First-principles data

Pb2Zn2S3Se (P3m1)
functional: PBEsol
orientationally averaged effective hole mass (harmonic average): 0.579 m0

NiPt₂Ta (I4/mmm, no. 139)
functional: SOGGA11
density of states within about 0.2 eV of the Fermi energy: 0.443 states/eV per atom
average vF: 4.465 10⁵ m/s
Drude ħω_p (rms average over x, y and z): 4.289 eV
intraband plasma energy for polarisation parallel to the basal plane: 4.028 eV
Drude plasma frequency for light polarized along c: 4.770 eV
product of resistivity and electron mean free path, averaged over directions: 13.74 10⁻¹⁶ Ω m²

GaCuSrN (P4/nmm, no. 129)
functional: PBEsol
remark: without LO-TO splitting
highest optical phonon frequency at Γ: 708 cm-1

CuScMg₂ (P4mm, no. 99)
functional: LDA
remark: doubtful
average vF: 5.260 10⁵ m/s

ordered ZnSe₀.₈Te₀.₂ (Imm2, no. 44)
functional: DD-r2SCANH
theoretical bandgap energy: 2.39 eV

L10 PtV, biaxially strained by +4.5% in the (100) plane
functional: OFR2
density of states within about 0.2 eV of the Fermi energy: 0.792 states/eV per atom
average vF: 4.173 10⁵ m/s
energy relative to the unstrained structure: 95.75 meV per atom
⟨σ∥⟩ (tension positive): 22.71 GPa

SrO3 (Aea2), at 15 GPa
functional: r2SCAN+D4
direction-averaged optical dielectric constant: 3.104
orientationally averaged refractive index in the long-wavelength limit: 1.762

InSnRbBr₄Cl₂ (C2, no. 5)
functional: r2SCAN
shortest Rb–neighbor distance in the first coordination shell: 3.277 Å
longest Rb bond length in the first coordination shell: 3.503 Å

SnCaSr₂Se₄ (P2/m, no. 10)
functional: PBEsol
direction-averaged optical dielectric constant: 7.330
orientationally averaged refractive index in the long-wavelength limit: 2.707

InCsTe (P3m1, no. 156)
functional: r2SCAN
formation enthalpy: -0.76 eV/atom

BaSrLa4Cd2O10 (I422)
functional: r2SCAN+D3(BJ)-ATM
minimum optical phonon frequency ω_min at the Γ point (imaginary modes negative): -41.36 cm-1
direction-averaged optical dielectric constant: 4.476
orientationally averaged refractive index in the long-wavelength limit: 2.116
extraordinary minus ordinary refractive index: 0.013

ZnS (P3m1, no. 156), +5.4% shear deformation between [0001] and [11̄00]
functional: HSE06
theoretical bandgap energy: 3.30 eV
lab value: unstrained ZnS (phase not stated): band gap 3.54 eV (bulk)

TlAg₂CsCl₄ (P2/m, no. 10)
functional: PBEsol
remark: without LO-TO splitting
highest optical phonon frequency at Γ: 200 cm-1

Hg₃NI₃ (Pm, no. 6)
functional: PET-OMAD-S (machine-learned potential)
remark: without LO-TO splitting
highest optical phonon frequency at Γ: 502 cm-1

Cd5HgS6 (P31m)
functional: mBEEF
theoretical minimum direct energy gap: 1.543 eV

Hf3Si (Pm-3m)
functional: HSE06
remark: doubtful
density of states within about 0.2 eV of the Fermi energy: 0.524 states/eV per atom

B20 CrGe
functional: r2SCAN
remark: doubtful
cell volume per atom: 13.9 Å³ per atom

Bi₄SnSe₇ (P3̄m1, no. 164)
functional: rVV10
arithmetic mean of the Voigt and Reuss shear moduli: 22.94 GPa
Young's modulus E in the Hill approximation: 57.81 GPa
single-crystal elastic constant C11: 82.46 GPa
single-crystal elastic constant C12: 24.28 GPa
single-crystal elastic constant C13: 26.96 GPa

RhIn2 (P4/mmm), on the lattice of CoIn2
functional: PBEsol
density of states within about 0.2 eV of the Fermi energy: 0.432 states/eV per atom
average vF: 8.103 10⁵ m/s
Drude ħω_p (rms average over x, y and z): 6.711 eV
intraband plasma energy for polarisation parallel to the basal plane: 7.402 eV
Drude plasma frequency for light polarized along c: 5.055 eV
product of resistivity and electron mean free path, averaged over directions: 9.940 10⁻¹⁶ Ω m²

Co₂NbMg (P4/mmm, no. 123)
functional: PET-OMat-S (machine-learned potential)
arithmetic mean of the Voigt and Reuss shear moduli: 52.25 GPa
Young's modulus E in the Hill approximation: 135.1 GPa
single-crystal elastic constant C11: 182.1 GPa
single-crystal elastic constant C12: 100.1 GPa
single-crystal elastic constant C13: 80.60 GPa
single-crystal elastic constant C33: 121.5 GPa

KRbSe (P4₂/mmc, no. 131)
functional: r2SCAN
minimum optical phonon frequency ω_min at the Γ point (imaginary modes negative): 61.16 cm-1
orientation-averaged phonon thermal conductivity at 300 K: 1.410 W/mK
κL perpendicular to c at 300 K: 1.449 W/mK
lattice thermal conductivity parallel to c (300 K): 1.330 W/mK
average lattice thermal conductivity of the isotopically pure crystal at 300 K: 1.416 W/mK

rutile SnO₂, biaxially strained by -1.2% in the (100) plane
functional: PBEsol
energy relative to the unstrained structure: 2.976 meV per atom
⟨σ∥⟩ (tension positive): -3.024 GPa

Co3N (P6322), +1.5% uniaxial strain along [0001]
functional: r2SCAN
theoretical bandgap energy: 0.00 eV

Al2In2PAsSb2 (Cm)
functional: PBEsol+D3(BJ)
remark: doubtful: it includes the strain energy of another functional's geometry
formation enthalpy: -0.09 eV/atom